Compound; System; Theory; Remark; Shortest indium–selenium distance for 4-coordinate indium [angstrom]; Maximum In-Se distance for In with 4 neighbors [angstrom]; Shortest indium–selenium distance for 6-coordinate indium [angstrom]; Maximum In-Se distance for In with 6 neighbors [angstrom]
α-phase In2Se3 monolayer; relaxed from a polar start, fourfold metal below and sixfold above; r2SCAN+rVV10; "not checked against measurements; another form is lower than the polar one"; 2.51; 2.64; 2.67; 2.87